DFT results

Formula	Theory	Remark	Result	measured
Pnnm PtO2(100) on P4mm BaTiO3(110)	r²SCAN+rVV10 with HSE06 band edges	-	VBO (PtO2 − BaTiO3) 0.909 eV; CBO (PtO2 − BaTiO3) -0.262 eV	-
P63/mmc MoS2 (0001)/R-3 ZnGeO3 (0001) interface	r²SCAN+rVV10 with HSE06 band edges	-	VBO (MoS2 − ZnGeO3) 1.37 eV; CBO (MoS2 − ZnGeO3) -1.65 eV	-
I-42d MgSiAs2 (110)/P-3m1 Ho2O2Se (0001) interface	r²SCAN+rVV10	-	work of separation W_sep 0.752 J/m^2; smallest cross-interface atomic separation 1.69 angstrom; interfacial dipole shift 1.19 eV	-
P21/c SrNb2O6(010) on P21/m ZrSe3(001)	r²SCAN+rVV10	-	work of separation W_sep 0.346 J/m^2; smallest cross-interface atomic separation 3.04 angstrom; interfacial dipole shift 0.0894 eV	-
F-43m ZnSe (100)/R-3m Ca2PI (10-14) interface, lattice match 2	r²SCAN+rVV10 with HSE06 band edges	-	VBO (ZnSe − Ca2PI) -0.325 eV; CBO (ZnSe − Ca2PI) -0.308 eV	-
P63/mmc MoS2 (0001)/P4mm BaTiO3 (100) interface	r²SCAN+rVV10	-	work of separation W_sep 0.530 J/m^2; smallest cross-interface atomic separation 2.83 angstrom; interfacial dipole shift -0.284 eV	-
Rh (100)–monolayer SnS2 interface	r²SCAN+rVV10 with HSE06 band edges	the sheet didn't stay whole; this method failed a lab check: a barrier's change between two contacts, against spectra	n-type Schottky barrier height 0.696 eV; p-type Schottky barrier height 1.77 eV	-
Fm-3m Au (100) contact to C2/c Li3TaO4 (001), lattice match 2	r²SCAN+rVV10 with HSE06 band edges	this method failed a lab check: a barrier's change between two metals on one substrate	n-type Schottky barrier height 2.50 eV; p-type Schottky barrier height 3.66 eV	-
TiGe2/BAs (110) interface	r²SCAN with HSE06 band edges	this method failed a lab check: a barrier's change between two contacts on one III–V crystal; this method failed a lab check: a barrier's change between two nitrides or other such compounds on Si or Ge	n-type Schottky barrier height 1.25 eV; p-type Schottky barrier height 0.509 eV	-
junction between MgS and MgS0.75Se0.0625Te0.1875 on a (001) MgS0.75Se0.0625Te0.1875 substrate	HSE06+SOC	-	CBO (MgS0.75Se0.0625Te0.1875 − MgS) -0.0538 eV; VBO (MgS − MgS0.75Se0.0625Te0.1875) -0.955 eV; computed bandgap of MgS 4.34 eV; computed bandgap of MgS0.75Se0.0625Te0.1875 3.33 eV	-
P-31m BaSb2O6 (11-20)/Pm-3m BaSnO3 (100) interface	r²SCAN+rVV10 with HSE06 band edges	-	VBO (BaSb2O6 − BaSnO3) -0.802 eV; CBO (BaSb2O6 − BaSnO3) 1.48 eV	-
R-3c Ga2O3 (0001)/P42/nmc ZrO2 (001) interface, lattice match 2	r²SCAN+rVV10 with HSE06 band edges	-	VBO (Ga2O3 − ZrO2) 0.908 eV; CBO (Ga2O3 − ZrO2) -0.150 eV	the interface of Ga2O3 with ZrO2: valence band offset = 0.3 eV (ZrO2's edge is the higher, Ga2O3 is beta phase); the interface of ZrO2 with Ga2O3: conduction band offset = 1.2 eV (ZrO2's edge is the higher, single crystal, ZrO2 by ALD, XPS Kraut method)
Cmcm TaB (010)/Ccce AuSn4 (010) interface	r²SCAN+rVV10	-	work of separation W_sep 3.19 J/m^2; smallest cross-interface atomic separation 2.70 angstrom; contact potential across the interface -0.175 eV	-
I4/mmm CaO2 (001)/P42/mnm GeO2 (100) interface	r²SCAN+rVV10 with HSE06 band edges	-	VBO (CaO2 − GeO2) 3.00 eV; CBO (CaO2 − GeO2) 4.36 eV	-
R-3m PtTe(0001) on Fm-3m RbH(110)	r²SCAN+rVV10 with HSE06 band edges	this method failed a lab check: a barrier's change between two metals on one substrate	n-type Schottky barrier height 3.22 eV; p-type Schottky barrier height 0.683 eV	-
Lu5Si3/Ge (111) interface	r2SCAN	-	interfacial energy σ -0.0317 J/m^2	-
P4/mmm CoPt (101)/C2/c Y2SiO5 (11-1) interface	r²SCAN+rVV10	-	smallest cross-interface atomic separation 1.88 angstrom; interfacial dipole shift 1.49 eV	-
Pm-3m BaZrO3 (110)/F-43m ZnTe (110) interface	r²SCAN+rVV10	-	work of separation W_sep 1.07 J/m^2; smallest cross-interface atomic separation 1.96 angstrom; interfacial dipole shift -1.66 eV	-
Fddd RuAl2(111) on P42/mnm SnO2(110)	r²SCAN+rVV10 with HSE06 band edges	-	VBO (RuAl2 − SnO2) 3.69 eV; CBO (RuAl2 − SnO2) 1.43 eV	-
Pnma Ca2SiO4(110) on P3221 SiO2(01-11), fit 4	r²SCAN+rVV10 with HSE06 band edges	-	VBO (Ca2SiO4 − SiO2) 3.57 eV; CBO (Ca2SiO4 − SiO2) 1.63 eV	-
solid solution of palladium in aluminum at a temperature of 500 K	r2SCAN	-	GB segregation free energy -0.351 eV; E_seg at the most stable site -0.528 eV; excess volume per solute atom -3.66 Å³	-
I4/mmm WSi2 (001)/P4/nmm WO3 (001) interface	r²SCAN+rVV10	this method failed a lab check: work of separation	work of separation W_sep 1.14 J/m^2	-
junction between ZnO and Mg0.125Cd0.1875Zn0.6875O on a (10−10) ZnO substrate	HSE06+SOC	-	CBO (Mg0.125Cd0.1875Zn0.6875O − ZnO) -0.236 eV; computed bandgap of ZnO 2.47 eV; computed bandgap of Mg0.125Cd0.1875Zn0.6875O 2.29 eV	-
Cmce LaOS(110) on P4/nmm LaOF(101)	r²SCAN+rVV10	-	work of separation W_sep 0.651 J/m^2; smallest cross-interface atomic separation 2.43 angstrom; interfacial dipole shift -0.0146 eV	-